Calculated properties

At the MACE-MPA-0+D3(BJ) (machine-learned potential) level, ZnTl2SiP4 [I-42m] shows a minimum optical phonon frequency ω_min at the Γ point (imaginary modes negative) of 60.23 cm-1.